Simulation summary

We ran PBEsol on $\mathrm{Ga_{As}}^{0}$ in ordered GaP$_{0.5}$As$_{0.5}$ (No. 115) (32 atoms/cell) (remark: doubtful) and found that its total magnetization of the cell is 0.122 Bohr magnetons and its largest on-site spin moment is 0.018 Bohr magnetons.
We ran r2SCAN+D3(BJ)-ATM on $\mathrm{In_{Cd}}$ in monoclinic Cs$_2$CdI$_4$ (No. 11) (substitution level 1/4) and found that its total magnetization of the cell is 1 Bohr magnetons and its largest on-site spin moment is 0.286 Bohr magnetons.
We ran LDA on Sn substituting for Zn (site 4 of 7) in MgZn7O8 (R3m) (1 in 21) and found that its total magnetization of the cell is 0.000 Bohr magnetons and its largest on-site spin moment is 0.000 Bohr magnetons.
We ran r2SCAN+D3(BJ) on Bi substituting for Sn (next to 4 S and 2 Te) in a sheet of Sn2S3Te (1 in 12) (remark: doubtful) and found that its total magnetization of the cell is 0.500 Bohr magnetons and its largest on-site spin moment is 0.080 Bohr magnetons.
We ran TASK on $\mathrm{Fe_{In}}$ in delafossite CuInO$_2$ (substitution level 1/7) and found that its total magnetization of the cell is 4.998 Bohr magnetons and its largest on-site spin moment is 4.230 Bohr magnetons.
We ran AM05 on $\mathrm{O_{N}}$ (next to 1 Ge and 3 Si) in ordered Sn$_{0.5}$GeSi$_{1.5}$N$_4$ (No. 166) (substitution level 1/16) (remark: doubtful: the moment doesn't fit the electron count, so bands are partly filled on this k-mesh) and found that its total magnetization of the cell is 0.560 Bohr magnetons and its largest on-site spin moment is 0.189 Bohr magnetons.
We ran LDA on $\mathrm{V_{Mg}}^{0}$ (site 1 of 3) in Mg$_3$Cd$_2$HgS$_6$ (No. 8) (36 atoms/cell) (remark: doubtful: the moment doesn't fit the electron count, so bands are partly filled on this k-mesh) and found that its total magnetization of the cell is 1.651 Bohr magnetons and its largest on-site spin moment is 0.165 Bohr magnetons.
We ran HSE03 on Ta substituting for Y (11-fold site) in Y6NiSb2 (P-62m) (1 in 18) (remark: doubtful) and found that its total magnetization of the cell is 8.259 Bohr magnetons.